{"formula": "Ta2NbSbO10", "sg": "Cm", "case": "point defect N_O (site 2 of 8), x_N = 5%", "xc": "SCAN", "calculated widest gap near the Fermi level [eV]": 1.384, "calculated gap between filled and empty levels [eV]": 1.384}